Relaxed structures from a DFT study of AlH3(N(CH3)3) adsorbed on Al/Ni-terminated NiAl(110) precovered with 3.0 (EtCp) per nm²

They can include metastable forms and reference structures, such as a clean host or a free molecule. Learned potentials proposed many of the starting structures, and made any amorphous part.

A slab (Al57C38H57NNi56), relaxed in rev-vdW-DF2 with the first 56 atoms held:
209
Lattice="14.112 0 0 -4.704 11.6418 0 0 0 27.5" pbc="T T F"
Ni 0 0 6
Ni 7.056 0 6
Al 4.704 0.832 6
Al 11.76 0.832 6
Ni 2.352 1.663 6
Ni 9.408 1.663 6
Al 0 2.495 6
Al 7.056 2.495 6
Ni 4.704 3.326 6
Ni 11.76 3.326 6
Al 2.352 4.158 6
Al 9.408 4.158 6
Ni 0 4.989 6
Ni 7.056 4.989 6
Al -2.352 5.821 6
Al 4.704 5.821 6
Ni 2.352 6.652 6
Ni 9.408 6.652 6
Al 0 7.484 6
Al 7.056 7.484 6
Ni -2.352 8.316 6
Ni 4.704 8.316 6
Al 2.352 9.147 6
Al 9.408 9.147 6
Ni 0 9.979 6
Ni 7.056 9.979 6
Al -2.352 10.81 6
Al 4.704 10.81 6
Ni 3.528 0 8.037
Ni 10.584 0 8.037
Al 1.176 0.832 8.037
Al 8.232 0.832 8.037
Ni 5.88 1.663 8.037
Ni 12.936 1.663 8.037
Al 3.528 2.495 8.037
Al 10.584 2.495 8.037
Ni 1.176 3.326 8.037
Ni 8.232 3.326 8.037
Al -1.176 4.158 8.037
Al 5.88 4.158 8.037
Ni 3.528 4.989 8.037
Ni 10.584 4.989 8.037
Al 1.176 5.821 8.037
Al 8.232 5.821 8.037
Ni -1.176 6.652 8.037
Ni 5.88 6.652 8.037
Al 3.528 7.484 8.037
Al 10.584 7.484 8.037
Ni 1.176 8.316 8.037
Ni 8.232 8.316 8.037
Al -1.176 9.147 8.037
Al 5.88 9.147 8.037
Ni -3.528 9.979 8.037
Ni 3.528 9.979 8.037
Al 1.176 10.81 8.037
Al 8.232 10.81 8.037
Ni 11.752 3.296 9.981
Ni 7.107 4.987 10.038
Al 11.739 5.795 10.008
Al -0.005 7.468 10.01
Al 7.06 7.473 10.006
Al 2.366 9.145 10.03
Ni -0.009 10.014 10.046
Ni 7.058 9.995 10
Ni 7.11 0.008 10.101
Al 11.769 0.822 10.084
Al 4.749 0.854 10.088
Ni 9.4 1.61 10.1
Ni 2.372 1.664 10.08
Al -0.014 2.476 10.087
Al 7.068 2.483 10.07
Ni 4.716 3.345 10.081
Al 9.398 4.117 10.091
Al 2.347 4.16 10.143
Ni 0.026 4.956 10.096
Al 4.702 5.816 10.082
Ni 9.368 6.599 10.07
Ni -2.344 8.331 10.052
Ni 4.684 8.291 10.068
Al 9.441 9.122 10.062
Al -2.342 10.8 10.088
Al 4.725 10.781 10.092
Ni 9.413 11.625 10.063
Ni 2.37 6.642 10.172
Ni -1.224 6.621 11.902
Ni 8.23 8.202 11.937
Ni 1.137 8.309 11.886
Al 1.184 0.791 12.022
Al 5.951 4.254 12.034
Ni 10.588 4.982 11.972
Ni 5.994 6.665 11.963
Al 5.967 9.086 12.044
Ni 3.515 9.892 12.042
Al 8.265 10.648 12.023
Ni 3.561 0.041 12.077
Al 3.57 2.51 12.074
Al 10.625 2.51 12.061
Ni 8.244 3.252 12.092
Al -1.243 4.124 12.069
Al 10.586 7.443 12.059
Al -1.123 9.073 12.149
Al 1.175 10.827 12.052
Al 8.276 0.73 12.197
Ni 12.983 1.505 12.181
Ni 5.933 1.761 12.153
Ni 1.075 3.237 12.151
Ni 3.613 4.98 12.179
Al 1.089 5.878 12.195
Ni -3.501 9.939 12.169
Ni 5.963 11.56 12.155
Al 3.613 7.475 12.262
Al 8.274 5.785 12.652
H 13.378 1.329 13.715
H 3.432 9.995 13.748
H 5.913 11.099 13.651
C 7.6 2.149 13.913
H 8.23 3.098 13.926
C 3.167 3.889 14.036
C 3.448 8.866 14.039
C -3.074 11.053 14.001
Al 11.689 0.874 14.127
C 2.949 5.318 14.149
C -1.669 11.493 14.107
C 1.845 3.224 14.152
H 0.809 0.071 14.309
C 1.51 5.529 14.284
C -3.099 9.634 14.279
C 6.242 2.268 14.436
C 0.866 4.238 14.361
H 3.291 0.836 14.496
H 5.765 3.247 14.483
H 4.041 3.427 14.494
H 1.242 8.724 14.458
C -0.926 10.337 14.54
H 9.198 0.706 14.564
C 8.15 0.972 14.567
H 1.74 2.228 14.584
H 10.892 5.637 14.583
H 3.669 5.995 14.612
H -1.725 7.086 14.611
H 10.128 9.065 14.554
H 8.623 7.132 14.704
H 5.614 8.689 14.689
C -1.769 9.226 14.669
H -0.92 3.128 14.847
H -1.141 4.878 14.765
H 5.761 5.8 14.83
C 8.663 6.035 14.781
H 1.103 6.402 14.789
H 0.134 10.363 14.792
H 10.982 2.073 14.911
C 2.25 8.61 14.853
C 9.941 5.36 15.031
C 4.562 8.617 14.961
C -0.439 4.087 15.085
H 7.429 9.58 15.114
C -1.45 7.908 15.299
C 7.189 0.454 15.448
C 6.043 1.273 15.43
H -0.363 7.833 15.44
C 7.689 5.363 15.637
H 9.008 10.286 15.56
C 6.284 5.831 15.81
C 9.713 4.311 15.894
C 7.961 10.183 15.862
N 7.356 11.531 15.958
H 6.311 6.905 16.06
C 2.617 8.225 16.125
H 5.386 10.739 16.089
H 2.632 11.219 16.082
H 10.451 3.579 16.215
C 4.056 8.236 16.181
H -0.194 0.867 16.281
H 4.203 2.018 16.253
C 8.328 4.31 16.268
H 4.399 0.275 16.424
C 4.948 1.231 16.462
H 10.855 7.724 16.521
H 5.394 4.019 16.628
C -0.221 4.201 16.605
C -2.164 7.724 16.646
C 6.039 11.426 16.645
H 10.279 0.777 16.7
C 12.94 0.763 16.772
H 7.924 9.674 16.842
H 12.475 1.752 16.865
H 7.859 3.583 16.932
C 5.473 5.088 16.866
H 0.246 5.161 16.868
H 4.452 5.492 16.937
H 0.443 3.401 16.97
H 0.89 7.265 16.983
H -1.182 4.134 17.137
H -1.894 6.76 17.102
H 4.635 7.962 17.064
C 1.739 7.893 17.298
H -1.891 8.53 17.346
H 0.576 9.739 17.323
H 6.189 11.025 17.662
H 13.083 0.327 17.775
C 5.488 1.408 17.891
H 5.946 5.17 17.858
H 6.021 2.362 18.003
H 2.314 7.285 18.018
C 1.195 9.14 18.009
H 6.19 0.602 18.143
H 2.02 9.779 18.36
H 4.666 1.384 18.623
H 0.578 8.87 18.879

A slab (Al57C38H57NNi56), relaxed in rev-vdW-DF2 with the first 56 atoms held:
209
Lattice="14.112 0 0 -4.704 11.6418 0 0 0 27.5" pbc="T T F"
Ni 0 0 6
Ni 7.056 0 6
Al 4.704 0.832 6
Al 11.76 0.832 6
Ni 2.352 1.663 6
Ni 9.408 1.663 6
Al 0 2.495 6
Al 7.056 2.495 6
Ni 4.704 3.326 6
Ni 11.76 3.326 6
Al 2.352 4.158 6
Al 9.408 4.158 6
Ni 0 4.989 6
Ni 7.056 4.989 6
Al -2.352 5.821 6
Al 4.704 5.821 6
Ni 2.352 6.652 6
Ni 9.408 6.652 6
Al 0 7.484 6
Al 7.056 7.484 6
Ni -2.352 8.316 6
Ni 4.704 8.316 6
Al 2.352 9.147 6
Al 9.408 9.147 6
Ni 0 9.979 6
Ni 7.056 9.979 6
Al -2.352 10.81 6
Al 4.704 10.81 6
Ni 3.528 0 8.037
Ni 10.584 0 8.037
Al 1.176 0.832 8.037
Al 8.232 0.832 8.037
Ni 5.88 1.663 8.037
Ni 12.936 1.663 8.037
Al 3.528 2.495 8.037
Al 10.584 2.495 8.037
Ni 1.176 3.326 8.037
Ni 8.232 3.326 8.037
Al -1.176 4.158 8.037
Al 5.88 4.158 8.037
Ni 3.528 4.989 8.037
Ni 10.584 4.989 8.037
Al 1.176 5.821 8.037
Al 8.232 5.821 8.037
Ni -1.176 6.652 8.037
Ni 5.88 6.652 8.037
Al 3.528 7.484 8.037
Al 10.584 7.484 8.037
Ni 1.176 8.316 8.037
Ni 8.232 8.316 8.037
Al -1.176 9.147 8.037
Al 5.88 9.147 8.037
Ni -3.528 9.979 8.037
Ni 3.528 9.979 8.037
Al 1.176 10.81 8.037
Al 8.232 10.81 8.037
Ni 11.749 3.301 9.978
Al 11.748 5.801 10.006
Al 0 7.465 10.006
Al 7.056 7.483 10.009
Ni 7.045 10.016 9.986
Ni 7.107 0.043 10.135
Al 4.729 0.825 10.098
Al 11.758 0.83 10.097
Ni 9.402 1.635 10.098
Ni 2.379 1.669 10.124
Al -0.019 2.471 10.081
Al 7.067 2.503 10.053
Ni 4.691 3.301 10.095
Al 9.404 4.134 10.072
Ni 0.014 4.941 10.061
Ni 7.102 4.998 10.065
Al 4.689 5.814 10.066
Ni 9.373 6.616 10.064
Ni 2.386 6.662 10.12
Ni -2.339 8.321 10.069
Ni 4.684 8.325 10.054
Al 9.439 9.13 10.051
Al 2.372 9.176 10.058
Ni -0.014 9.993 10.056
Al -2.356 10.79 10.067
Al 4.719 10.81 10.111
Ni 9.393 11.626 10.055
Al 2.357 4.155 10.153
Ni -1.184 6.6 11.914
Ni 5.932 6.683 11.935
Ni 8.241 8.236 11.915
Ni 1.147 8.283 11.901
Al 1.167 0.778 12.003
Al 5.872 4.257 12.009
Ni 10.601 4.991 11.954
Al 5.971 9.12 12.03
Al 8.252 10.663 12.03
Ni 5.954 1.736 12.083
Al 10.63 2.533 12.065
Ni 1.047 3.252 12.14
Ni 8.254 3.303 12.052
Al -1.247 4.128 12.073
Al 1.119 5.845 12.107
Al 10.604 7.42 12.066
Ni 3.523 9.983 12.103
Al 1.174 10.822 12.077
Ni -1.195 11.556 12.064
Ni 12.973 1.502 12.19
Al 3.587 2.435 12.163
Ni 3.513 5.185 12.192
Al -1.108 9.035 12.177
Ni -3.504 9.904 12.153
Ni 5.945 11.601 12.217
Al 8.304 0.809 12.251
Al 3.607 7.583 12.251
Al 8.26 5.794 12.506
H 13.393 1.356 13.72
H 5.861 11.212 13.728
H 8.243 3.269 13.94
H 3.472 10.032 13.881
C 7.687 2.288 13.973
C -3.089 10.886 14.013
C 1.776 2.849 14.1
C 1.107 4.113 14.112
C 3.461 4.492 14.149
C 2.181 5.145 14.063
C 3.551 8.905 14.093
C -1.684 11.325 14.113
Al 11.714 0.934 14.177
C 6.234 2.281 14.155
C 3.232 3.041 14.152
H 5.72 3.241 14.252
C -3.116 9.473 14.296
H -3.909 11.553 14.302
H 8.462 7.317 14.42
H 3.262 0.672 14.489
H 1.303 1.959 14.519
H 2.039 6.139 14.498
H -0.935 3.607 14.621
H 4.314 4.959 14.647
C 8.339 6.242 14.624
H 1.375 8.572 14.598
H 5.758 8.719 14.599
H 10.111 8.896 14.556
C -0.943 10.171 14.562
H -0.564 5.327 14.732
H -1.953 6.937 14.706
C -1.787 9.062 14.683
C 8.202 1.208 14.765
H 3.818 2.43 14.839
H 0.117 10.192 14.819
H 9.257 1.025 14.924
C -0.153 4.325 14.928
C 2.414 8.419 14.885
C 4.725 8.527 14.883
H 11.111 2.151 15.033
H 6.108 6.179 14.965
H 7.505 9.602 15.039
C 5.952 1.23 15.083
H 10.461 5.599 15.112
C 7.088 5.777 15.217
H -0.388 7.549 15.234
C 9.392 5.499 15.304
C -1.471 7.736 15.297
C 7.134 0.594 15.462
H 4.979 0.985 15.506
H 9.083 10.274 15.532
C 8.035 10.167 15.817
C 2.877 7.79 16.024
C 4.314 7.848 16.009
N 7.436 11.513 15.968
C 7.382 4.785 16.128
H 5.474 10.722 16.1
C 8.815 4.612 16.191
H -0.104 0.821 16.296
C 0.106 4.143 16.431
H 3.35 10.508 16.369
H 0.495 3.136 16.643
H 1.611 10.614 16.582
C 2.532 11.219 16.559
H 6.656 4.197 16.694
C 6.139 11.376 16.678
H 10.391 0.726 16.801
C 13.035 0.715 16.795
H 0.844 4.864 16.802
H 1.03 7.052 16.812
H 4.969 7.404 16.761
C -1.938 7.652 16.759
H -3.027 7.792 16.833
H 7.982 9.612 16.77
H 12.581 1.707 16.916
H 9.198 2.624 16.863
H 10.61 3.686 16.863
H -0.825 4.281 17.003
C 9.531 3.653 17.091
C 2.076 7.177 17.133
H -1.702 6.666 17.188
H 2.467 6.165 17.344
H -1.448 8.424 17.373
H 6.306 10.922 17.671
H 13.186 0.252 17.785
C 7.426 0.236 17.935
H 8.343 0.844 17.965
H 6.585 0.906 18.166
H 1.626 8.973 18.289
C 2.104 7.993 18.432
C 9.299 3.935 18.58
H 2.789 11.12 18.73
H 8.228 3.883 18.83
H 9.653 4.943 18.846
H 3.138 8.17 18.765
H 9.828 3.206 19.214
H 1.571 7.468 19.239

A slab (Al57C38H57NNi56), relaxed in rev-vdW-DF2 with the first 56 atoms held:
209
Lattice="14.112 0 0 -4.704 11.6418 0 0 0 27.5" pbc="T T F"
Ni 0 0 6
Ni 7.056 0 6
Al 4.704 0.832 6
Al 11.76 0.832 6
Ni 2.352 1.663 6
Ni 9.408 1.663 6
Al 0 2.495 6
Al 7.056 2.495 6
Ni 4.704 3.326 6
Ni 11.76 3.326 6
Al 2.352 4.158 6
Al 9.408 4.158 6
Ni 0 4.989 6
Ni 7.056 4.989 6
Al -2.352 5.821 6
Al 4.704 5.821 6
Ni 2.352 6.652 6
Ni 9.408 6.652 6
Al 0 7.484 6
Al 7.056 7.484 6
Ni -2.352 8.316 6
Ni 4.704 8.316 6
Al 2.352 9.147 6
Al 9.408 9.147 6
Ni 0 9.979 6
Ni 7.056 9.979 6
Al -2.352 10.81 6
Al 4.704 10.81 6
Ni 3.528 0 8.037
Ni 10.584 0 8.037
Al 1.176 0.832 8.037
Al 8.232 0.832 8.037
Ni 5.88 1.663 8.037
Ni 12.936 1.663 8.037
Al 3.528 2.495 8.037
Al 10.584 2.495 8.037
Ni 1.176 3.326 8.037
Ni 8.232 3.326 8.037
Al -1.176 4.158 8.037
Al 5.88 4.158 8.037
Ni 3.528 4.989 8.037
Ni 10.584 4.989 8.037
Al 1.176 5.821 8.037
Al 8.232 5.821 8.037
Ni -1.176 6.652 8.037
Ni 5.88 6.652 8.037
Al 3.528 7.484 8.037
Al 10.584 7.484 8.037
Ni 1.176 8.316 8.037
Ni 8.232 8.316 8.037
Al -1.176 9.147 8.037
Al 5.88 9.147 8.037
Ni -3.528 9.979 8.037
Ni 3.528 9.979 8.037
Al 1.176 10.81 8.037
Al 8.232 10.81 8.037
Ni 11.749 3.301 9.977
Al 11.748 5.801 10.006
Al 0.001 7.465 10.006
Al 7.057 7.482 10.01
Ni 7.046 10.016 9.986
Ni 7.108 0.042 10.136
Al 4.73 0.825 10.098
Al 11.759 0.83 10.097
Ni 9.403 1.635 10.097
Ni 2.381 1.669 10.124
Al -0.018 2.471 10.081
Al 7.067 2.502 10.054
Ni 4.692 3.3 10.095
Al 9.404 4.134 10.072
Ni 0.015 4.941 10.061
Ni 7.102 4.997 10.064
Al 4.69 5.814 10.066
Ni 9.373 6.616 10.065
Ni 2.387 6.662 10.118
Ni -2.338 8.321 10.069
Ni 4.686 8.325 10.053
Al 9.44 9.13 10.052
Al 2.373 9.175 10.057
Ni -0.014 9.992 10.056
Al -2.356 10.789 10.066
Al 4.72 10.81 10.111
Ni 9.393 11.625 10.055
Al 2.357 4.154 10.154
Ni -1.183 6.6 11.914
Ni 5.932 6.682 11.935
Ni 8.243 8.236 11.916
Ni 1.149 8.283 11.9
Al 1.168 0.777 12.002
Al 5.873 4.256 12.01
Ni 10.602 4.99 11.954
Al 5.972 9.119 12.029
Al 8.254 10.662 12.032
Ni 5.953 1.735 12.085
Al 10.63 2.533 12.065
Ni 1.048 3.252 12.141
Ni 8.255 3.302 12.053
Al -1.246 4.127 12.072
Al 1.12 5.846 12.107
Al 10.606 7.42 12.067
Ni 3.524 9.984 12.102
Al 1.175 10.821 12.077
Ni -1.194 11.556 12.063
Al 8.305 0.808 12.249
Ni 12.974 1.501 12.189
Al 3.588 2.436 12.164
Ni 3.514 5.186 12.194
Al -1.105 9.034 12.177
Ni -3.501 9.903 12.155
Ni 5.947 11.6 12.217
Al 3.608 7.585 12.25
Al 8.261 5.793 12.505
H 13.395 1.355 13.718
H 5.866 11.216 13.73
H 8.242 3.262 13.941
H 3.47 10.045 13.879
C 7.687 2.281 13.974
C -3.08 10.885 14.015
C 1.776 2.849 14.104
C 1.105 4.112 14.115
C 2.177 5.146 14.066
C 3.569 8.919 14.091
C -1.675 11.322 14.112
Al 11.715 0.937 14.176
C 6.235 2.275 14.159
C 3.232 3.043 14.154
C 3.459 4.494 14.152
H 5.72 3.234 14.254
C -3.11 9.473 14.3
H -3.899 11.554 14.302
H 8.459 7.321 14.419
H 3.273 0.67 14.487
H 1.304 1.958 14.521
H 2.036 6.14 14.5
H -0.93 3.589 14.623
H 4.311 4.961 14.649
C 8.339 6.246 14.621
H 1.402 8.553 14.612
H 5.782 8.772 14.585
H 10.116 8.898 14.562
C -0.935 10.167 14.562
H -0.584 5.316 14.709
H -1.947 6.935 14.713
C -1.781 9.06 14.685
C 8.202 1.2 14.766
H 3.819 2.432 14.84
H 0.125 10.186 14.816
H 9.257 1.014 14.922
C -0.16 4.323 14.923
C 2.446 8.413 14.889
C 4.753 8.559 14.873
H 11.106 2.157 15.023
H 6.108 6.177 14.955
C 5.952 1.225 15.089
H 10.46 5.608 15.115
H 7.528 9.612 15.067
C 7.087 5.777 15.209
H -0.381 7.548 15.237
C 9.392 5.504 15.303
C -1.464 7.735 15.302
C 7.135 0.588 15.466
H 4.98 0.983 15.516
H 9.103 10.301 15.548
C 8.056 10.19 15.837
C 2.927 7.79 16.024
C 4.362 7.871 16
N 7.447 11.533 15.975
C 7.381 4.784 16.119
H 5.491 10.73 16.121
C 8.814 4.613 16.187
H -0.099 0.859 16.288
C 0.092 4.171 16.43
H 3.36 10.51 16.377
H 1.62 10.605 16.591
C 2.537 11.216 16.566
H 0.511 3.181 16.662
H 6.655 4.192 16.682
H 5.03 7.438 16.746
C 6.153 11.395 16.69
H 10.398 0.743 16.803
C 13.042 0.751 16.791
H 0.801 4.922 16.797
H 1.081 7.09 16.846
C -1.928 7.655 16.764
H -3.017 7.796 16.84
H 8.009 9.646 16.797
H 12.581 1.74 16.903
H 9.201 2.625 16.852
H 10.609 3.691 16.863
H -0.85 4.287 16.991
C 9.53 3.654 17.086
C 2.141 7.165 17.136
H -1.692 6.67 17.196
H 2.5 6.131 17.298
H -1.436 8.427 17.376
H 6.327 10.953 17.687
H 13.2 0.299 17.785
C 7.429 0.239 17.939
H 8.341 0.853 17.966
H 6.582 0.904 18.169
H 1.808 8.935 18.368
C 2.245 7.931 18.462
C 9.29 3.929 18.576
H 2.799 11.126 18.737
H 8.218 3.873 18.82
H 9.64 4.936 18.847
H 3.295 8.05 18.769
H 9.818 3.198 19.208
H 1.713 7.4 19.267

A slab (Al57C38H57NNi56), relaxed in rev-vdW-DF2 with the first 56 atoms held:
209
Lattice="14.112 0 0 -4.704 11.6418 0 0 0 27.5" pbc="T T F"
Ni 0 0 6
Ni 7.056 0 6
Al 4.704 0.832 6
Al 11.76 0.832 6
Ni 2.352 1.663 6
Ni 9.408 1.663 6
Al 0 2.495 6
Al 7.056 2.495 6
Ni 4.704 3.326 6
Ni 11.76 3.326 6
Al 2.352 4.158 6
Al 9.408 4.158 6
Ni 0 4.989 6
Ni 7.056 4.989 6
Al -2.352 5.821 6
Al 4.704 5.821 6
Ni 2.352 6.652 6
Ni 9.408 6.652 6
Al 0 7.484 6
Al 7.056 7.484 6
Ni -2.352 8.316 6
Ni 4.704 8.316 6
Al 2.352 9.147 6
Al 9.408 9.147 6
Ni 0 9.979 6
Ni 7.056 9.979 6
Al -2.352 10.81 6
Al 4.704 10.81 6
Ni 3.528 0 8.037
Ni 10.584 0 8.037
Al 1.176 0.832 8.037
Al 8.232 0.832 8.037
Ni 5.88 1.663 8.037
Ni 12.936 1.663 8.037
Al 3.528 2.495 8.037
Al 10.584 2.495 8.037
Ni 1.176 3.326 8.037
Ni 8.232 3.326 8.037
Al -1.176 4.158 8.037
Al 5.88 4.158 8.037
Ni 3.528 4.989 8.037
Ni 10.584 4.989 8.037
Al 1.176 5.821 8.037
Al 8.232 5.821 8.037
Ni -1.176 6.652 8.037
Ni 5.88 6.652 8.037
Al 3.528 7.484 8.037
Al 10.584 7.484 8.037
Ni 1.176 8.316 8.037
Ni 8.232 8.316 8.037
Al -1.176 9.147 8.037
Al 5.88 9.147 8.037
Ni -3.528 9.979 8.037
Ni 3.528 9.979 8.037
Al 1.176 10.81 8.037
Al 8.232 10.81 8.037
Ni 14.1 0.003 10.049
Ni 11.753 3.328 9.97
Al 9.414 4.166 10.03
Al -2.351 5.825 9.992
Al 0 7.465 10.002
Al 7.047 7.484 10.005
Al 2.354 9.156 10.041
Al 9.435 9.152 10.033
Ni -0.037 9.99 10.037
Ni 7.033 10.028 9.985
Ni 7.082 0.032 10.125
Al 4.713 0.829 10.108
Al 11.755 0.849 10.084
Ni 2.366 1.674 10.128
Ni 9.395 1.662 10.118
Al -0.027 2.482 10.087
Al 7.062 2.504 10.126
Ni 4.692 3.298 10.137
Ni 0.017 4.945 10.067
Ni 7.089 4.992 10.082
Al 4.694 5.8 10.085
Ni 2.388 6.646 10.132
Ni 9.37 6.643 10.065
Ni -2.334 8.344 10.056
Ni 4.678 8.308 10.061
Al -2.365 10.805 10.071
Al 4.709 10.813 10.093
Al 2.355 4.149 10.16
Ni 10.615 5.056 11.92
Ni -1.182 6.623 11.917
Ni 1.124 8.268 11.906
Ni 8.226 8.29 11.883
Al 1.138 0.8 12.014
Al 10.619 2.57 12.035
Ni 5.947 6.674 11.951
Al 10.62 7.468 12.042
Al 5.958 9.122 12.023
Ni 3.509 9.918 12.042
Al 8.233 10.704 12.01
Al 1.145 10.787 12.037
Ni 8.33 3.518 12.063
Al -1.262 4.155 12.084
Al 5.9 4.211 12.089
Al 1.121 5.837 12.118
Ni -3.557 9.933 12.142
Ni -1.227 11.549 12.096
Al 8.303 0.774 12.156
Ni 12.932 1.544 12.216
Ni 5.879 1.657 12.181
Al 3.548 2.429 12.191
Ni 1.013 3.275 12.156
Ni 3.526 5.144 12.209
Al 3.604 7.541 12.249
Al -1.123 9.052 12.187
Ni 5.963 11.609 12.172
Al 8.274 5.931 12.558
H 5.801 11.245 13.688
H 13.323 1.365 13.758
H 3.466 10.02 13.788
C 7.413 3.62 13.938
C 6.231 2.731 13.996
C 8.585 2.79 14.011
C -3.227 10.898 13.997
C 8.162 1.391 14.146
C 1.697 2.874 14.111
C 1.087 4.171 14.118
C 2.208 5.155 14.087
C 3.46 8.896 14.055
C -1.81 11.289 14.121
Al 11.643 0.945 14.189
C 6.7 1.387 14.2
C 3.16 2.999 14.181
C 3.453 4.444 14.177
H 8.956 7.416 14.238
C -3.313 9.484 14.274
H -4.027 11.587 14.291
H 9.516 3.16 14.435
H 1.179 2.015 14.54
H 5.351 3.073 14.529
H 7.363 4.581 14.453
H 2.103 6.155 14.523
H 1.259 8.689 14.537
H 9.885 8.963 14.539
H 3.13 0.615 14.558
H 5.64 8.635 14.596
C -1.128 10.096 14.581
H -0.965 3.742 14.661
H 4.326 4.888 14.661
C 8.641 6.447 14.653
C -2.012 9.03 14.698
H 8.72 0.698 14.781
H -0.529 5.45 14.753
H -2.165 6.899 14.765
H 4.936 0.467 14.948
H 3.689 2.354 14.892
H 10.614 5.354 14.913
C 2.287 8.537 14.864
C 4.599 8.497 14.882
H -0.086 10.048 14.876
H 1.649 11.042 14.93
C -0.153 4.435 14.95
H 7.435 9.618 14.998
C 6.011 0.431 15.126
H 11.083 2.153 15.091
C 9.635 5.61 15.323
H -0.614 7.553 15.291
C -1.702 7.718 15.338
H 6.584 7.035 15.388
C 7.507 6.495 15.572
H 8.954 10.283 15.663
C 7.883 10.16 15.843
C 4.138 7.919 16.044
C 2.699 7.955 16.047
H 5.305 10.67 15.985
N 7.264 11.498 15.979
H -0.31 0.816 16.435
C 0.137 4.252 16.447
C 9.12 5.152 16.515
C 6.285 0.76 16.602
C 5.92 11.344 16.598
H 10.148 0.686 16.679
H 0.424 3.212 16.666
C 7.791 5.703 16.664
H 6.041 1.811 16.825
H 0.962 4.899 16.777
H 0.845 7.206 16.819
H 4.754 7.491 16.838
C -2.182 7.669 16.797
H 7.745 9.568 16.765
H 7.339 0.595 16.866
C 12.804 0.691 16.877
H 8.753 2.432 16.917
H 10.839 7.794 16.855
H 12.335 1.676 16.994
H -0.753 4.497 17.049
H 10.78 3.939 17.065
C 1.838 7.505 17.189
H 5.67 0.119 17.253
H -1.939 6.698 17.255
H -1.704 8.464 17.391
C 9.807 4.242 17.489
H 7.117 5.504 17.499
H 6.027 10.9 17.603
H 2.283 6.611 17.66
C 8.986 2.996 17.832
H 1.161 9.477 17.82
H 12.904 0.204 17.862
H 8.027 3.266 18.301
C 1.662 8.598 18.253
H 10.031 4.794 18.422
H 9.523 2.332 18.529
H 2.636 8.929 18.642
H 1.056 8.239 19.099
